DFT results

Formula, Symmetry, observed, Theory, Remark, Formation energy [eV/atom]
Pt2BaS3, No. 92, -, DFT (PBE), -, -1.0
PtMnTe2, No. 44, -, DFT (PBEsol), -, -0.1
WC-type vanadium mononitride, -, VN (Fm-3m): formation enthalpy -52 kcal/mol (298 K), DFT (PBE), -, -1.2
CdMgTe2, No. 115, -, r²SCAN+D3(BJ), -, -0.8
MgH2SO5, No. 15, formation enthalpy -1601.2 kJ/mol (298 K), SevenNet-l3i5 (machine-learned potential), -, -1.7
TaNbCSi, No. 123, -, DFT (PBE), -, 0.1
LaSb2FeO6, No. 146, -, revPBE, doubtful: it includes the strain energy of another functional's geometry, -1.5
ScNbSi2, Pmc21, -, r²SCAN+SOC, doubtful: it includes the strain energy of another functional's geometry, -0.8
AlGaBN3, No. 156, -, PET-OMAD-S (machine-learned potential), -, -0.8
half-Heusler BiNiLu, No. 216, -, DFT (PBEsol), -, -0.7
ScDyTe2, No. 166, -, SevenNet-0 (machine-learned potential), -, -1.3
Ti2ZrHfSi4, No. 47, -, r2SCAN meta-GGA, -, -0.5
aluminium niobate, No. 88, -, SevenNet-l3i5 (machine-learned potential), -, -2.7
Co4Al3Fe, P4/mmm, -, r2SCAN meta-GGA, doubtful: it includes the strain energy of another functional's geometry, -0.4
GaInAs2, No. 38, -, PBE+rVV10L, doubtful: it includes the strain energy of another functional's geometry, -0.2
W3Pt, Pm-3m, -, r2SCAN meta-GGA, doubtful: it includes the strain energy of another functional's geometry, 0.0